Simulation summary

formula; space group; method; absorption cross section per unit volume of a small sphere in water from 400 to 700 nm [μm²/μm³]; absorption cross section per unit volume of a small sphere in water from 700 to 1350 nm [μm²/μm³]
CGe₂W₂Y₂; C2/m, #12; DFT (r2SCAN); 13; 5.4